additional Br atom in a-WSi<sub>2</sub>, mean over cells | r2SCAN (remark: not checked against measurements; the glass itself settled at a site, which makes this unsure; a site's energy may be too low, if the glass itself settled; a most stable site has a host atom moved to another place, and a lower one may have been missed; a learned potential made the glass) | zero-point correction to the solution energy at the most stable site from Br<sub>2</sub> gas: 0.02 eV